| formula | theory | result |
|---|---|---|
| Σ19(116) grain boundary in Cu with O in hole 2 and C in hole 3 and S for its roomy atom | r²SCAN | GB segregation energy E<sub>seg</sub> per defect -0.48 eV; grain boundary energy per unit area 0.22 J/m2; grain boundary excess volume 0.975 angstrom; area-specific resistance (ASR) 0.821 fΩ m² |
| Σ7(123) grain boundary in Mo (structure 2) with C at interstitial site 1 and substitutional C at the compressed site | r²SCAN (VASP, on a learned potential's structure, coarse mesh) | GB segregation energy E<sub>seg</sub> per defect -1.72 eV |
| Ru grain boundary on (20-23) with interstitial hole 1 occupied by O | r²SCAN | GB segregation energy E<sub>seg</sub> per defect -2.59 eV; grain boundary energy per unit area 0.39 J/m2; grain boundary excess volume 0.412 angstrom; area-specific resistance (ASR) 0.741 fΩ m² |
| Σ7(0001) Ru twist boundary co-doped with O (interstitial site 1) and S (spacious substitutional site) | r²SCAN (VASP, on a learned potential's structure, cutoff ev: 450, mesh ang: 32, semicore: True) | GB segregation energy E<sub>seg</sub> per defect -1.66 eV; grain boundary energy per unit area 0.0300 J/m2 |
| Ru (10-15) GB decorated with S on the dilated substitutional site | PET-MAD (a learned potential) | GB segregation energy E<sub>seg</sub> per defect -0.45 eV; grain boundary energy per unit area 1.44 J/m2; grain boundary excess volume 0.672 angstrom |
| a (20-21) grain boundary in Ru with O in hole 1 and C in hole 2 | LDA (CP2K, on a learned potential's structure) | area-specific resistance (ASR) 0.786 fΩ m² |
| a (10-15) grain boundary in Ru, second form | r²SCAN | grain boundary excess volume 0.268 angstrom; area-specific resistance (ASR) 0.654 fΩ m² |
| P for Si in plane 2 (site 2, with 4 Si as neighbours) at a contact of amorphous Ni0.50Si0.50 on Si, sample 2 | r²SCAN (VASP, unrelaxed, k points: 2) | bulk-to-site segregation energy -0.62 eV; electron Schottky barrier shift Δφ<sub>Bn</sub> -0.489 eV |
| Si<sub>0.5</sub>Ge<sub>0.5</sub> contacted by amorphous Ti<sub>0.50</sub>(Si,Ge)0.50 (sample 1) with Ga in place of Ge at site 4 of plane 3 (neighboring atoms: 2 Ge, 2 Si) | r²SCAN | added volume ΔV from the dopant -0.499 Å3; energy left over after taking out the dopant atom 0.00082 eV; absolute residual ΔV after dopant removal 0.12 Å3 |
| Co Σ27(115) GB with O segregated to interstitial position 1 | r²SCAN (our DFT code, mesh ang: 32) | GB segregation energy E<sub>seg</sub> per defect -1.04 eV; grain boundary energy per unit area 0.17 J/m2 |
| Cu Σ3(110) twist GB with C_i at site 1 | LDA (SIESTA, on a learned potential's structure, single-ζ) | area-specific resistance (ASR) 0.504 fΩ m² |
| P substituting for Si in atomic layer 2 of the interface between amorphous Ti<sub>0.50</sub>Si<sub>0.50</sub> and Si (site 2, coordinated by 1 Ti and 4 Si, sample 7) | r²SCAN (our DFT code, unrelaxed) | bulk-to-site segregation energy -0.48 eV; electron Schottky barrier shift Δφ<sub>Bn</sub> -0.230 eV |
| S substituting for Si in atomic layer 1 of the interface between amorphous Ti<sub>0.50</sub>Si<sub>0.50</sub> and Si (site 3, coordinated by 6 Ti and 2 Si, sample 11) | r²SCAN (VASP, unrelaxed, k points: 6) | bulk-to-site segregation energy -1.81 eV; electron Schottky barrier shift Δφ<sub>Bn</sub> -0.031 eV |
| O adsorbed on a Cu/Ir/Cu(111) sandwich structure strained by +3.5% | the mean of r²SCAN and BEEF-vdW | adsorption energy E<sub>ads</sub> of O at 1/4 monolayer -2.01 eV; adsorption energy E<sub>ads</sub> of the O added between 1/4 and 1/2 ML -0.51 eV; E(swapped) − E(unswapped) for the top two layers under oxygen 0.058 eV per atom |
| Si migration via Si³⁺–O–Si⁴⁺ at the Si(110)/SiO<sub>2</sub> interface (model C, crossing 13, Si–O–Si bond angle 136°) under +3.2% strain | HSE06 (CP2K, on a learned potential's structure) | reaction energy ΔE for the diffusion step 0.02 eV |
| Σ3 coincidence site lattice (CSL) boundary on the (111) plane of Mo | r²SCAN (VASP, on a learned potential's structure, cutoff ev: 450, grain ang: 15, mesh ang: 45, relaxed ang: 10, semicore: True) | grain boundary energy per unit area 2.062 J/m2 |